With r2SCAN, against HSE06's band edges, we obtain for interstitial Cl in Bi2W2O9 in Pbcn a defect's donor level, below the conduction-band bottom of 1.68 eV, a defect's acceptor level, above the valence-band top of 1.89 eV and a defect's deepest level, from the nearer band edge of 1.68 eV.